Relaxed structures from a DFT study of these cases:
- an inhibitor layer of (dimethylamino)trimethylsilane (bound by SiMe3(NMe2) + H* → SiC3H9* + C2H7N) on Si0.5Ge0.5(100), with OH on each dimer's Si and H on its Ge, on alternate sides of the row
- a full inhibitor layer of (dimethylamino)trimethylsilane (bound by SiMe3(NMe2) + H* → SiC3H9* + C2H7N) on Si0.5Ge0.5(100), with OH on each dimer's Si and H on its Ge, on alternate sides of the row

They can include metastable forms and reference structures, such as a clean host or a free molecule. Learned potentials proposed many of the starting structures, and made any amorphous part.

A slab (Ge28H24O4Si28), relaxed in r2SCAN+rVV10 with the first 32 atoms held:
84
Lattice="11.0667 0 0 0 11.0667 0 0 0 27.5" pbc="T T F"
H 3.598 0.842 6.015
H 9.121 0.841 6.005
H 4.704 1.916 6.021
H 10.257 1.954 6.036
H 0.807 3.582 6.037
H 6.372 3.599 6.017
H 1.93 4.685 6.029
H 7.483 4.721 6.046
H 9.133 6.326 6.044
H 3.584 6.371 6
H 4.724 7.489 6.036
H 10.237 7.505 6.044
H 0.831 9.102 6.049
H 6.342 9.119 6.042
H 1.928 10.234 6.017
H 7.467 10.225 6.018
Ge 2.767 0 6.959
Ge 8.3 0 6.959
Si 0 2.767 6.959
Ge 5.533 2.767 6.959
Ge 2.767 5.533 6.959
Si 8.3 5.533 6.959
Si 0 8.3 6.959
Si 5.533 8.3 6.959
Si 1.383 1.383 8.343
Ge 6.917 1.383 8.343
Si 4.15 4.15 8.343
Ge 9.683 4.15 8.343
Si 1.383 6.917 8.343
Si 6.917 6.917 8.343
Ge 4.15 9.683 8.343
Ge 9.683 9.683 8.343
Si 2.723 2.809 9.674
Si 0.047 5.517 9.703
Ge 5.537 5.529 9.721
Ge 2.755 8.276 9.742
Si 8.257 8.305 9.688
Si 5.546 11.051 9.714
Ge 0.002 0.041 9.761
Ge 8.334 2.738 9.786
Ge 4.115 1.388 10.988
Ge 9.662 6.904 10.99
Si 1.365 4.131 11.13
Si 6.937 4.159 11.064
Si 1.398 9.696 11.06
Si 9.719 1.395 11.225
Ge 4.165 6.916 11.217
Ge 6.905 9.671 11.164
Ge 5.533 2.777 12.374
Si 8.285 5.538 12.363
Ge 11.052 8.324 12.375
Si 2.771 11.053 12.36
Si 0.036 2.766 12.571
Ge 2.725 5.495 12.609
Si 5.54 8.307 12.63
Ge 8.34 11.061 12.63
Si 1.448 1.287 13.813
Si 6.984 6.842 13.836
Si 4.083 9.76 13.837
Ge 6.834 1.434 13.934
Ge 9.646 4.236 13.859
Ge 1.292 6.981 13.938
Si 9.767 9.613 13.918
Ge 4.214 4.084 13.952
Si 5.008 0.43 15.113
Ge 3.262 2.165 15.129
Si 6.044 5.09 15.119
Ge 8.787 7.784 15.122
Ge 2.262 8.882 15.125
Si 0.491 10.599 15.081
Ge 7.771 3.334 15.15
Si 10.52 6.06 15.155
H 2.827 2.498 16.573
H 8.168 2.988 16.599
O 5.559 5.527 16.644
H 8.361 8.14 16.557
H 2.66 8.543 16.571
O 5.373 10.943 16.634
O 0.006 11.038 16.607
O 10.805 5.708 16.749
H 0.464 5.109 16.942
H 6.143 6.111 17.136
H 0.663 0.405 17.158
H 5.927 0.443 17.178
